formula & case & theory & remark & Ru 3d5/2 binding energy (referenced to the Fermi level, calibrated to one measured line) [eV] & Ru 3d5/2 chemical shift referenced to the substrate's own Ru 3d5/2 line [eV] \\
\hline
clean Ru(0001) & surface Ru atom (bonded to 9 Ru, and to Cl and Al of the adsorbate; level with the adsorbate-free surface's top heavy atom) beside reacted AlCl3 (split into AlCl2 (on Ru) and Cl (on Ru)), coverage 0.99 per nm² & PBEsol ΔSCF on r2SCAN+rVV10 geometries & its lab check passed, but had no case like this; other products may be lower & 279.82 & -0.17 \\